{"formula": "VRh₃/Si(111)", "xc": "r2SCAN with HSE06 band edges", "remark": "this method failed its lab check", "Schottky barrier Φn [eV]": 0.72, "Schottky barrier Φp [eV]": 0.40}